We ran GGA-PBE on ordered CdS0.5Se0.5 (space group #160) (12% unlike-species pairs, R3m ordering) and found that its energy relative to the R3m order with 25% unlike pairs is -0.163 meV/atom.